First-principles data

According to SOGGA, a neutral Va(Ir) center (next to 5 Al, 4 Cu, 2 Ir and 1 Mo) in Al4Cu3Ir4Mo [C2] (36-atom supercell, elemental reference states) (remark: doubtful: it includes the strain energy of another functional's geometry) has a defect formation energy of 2.63 eV.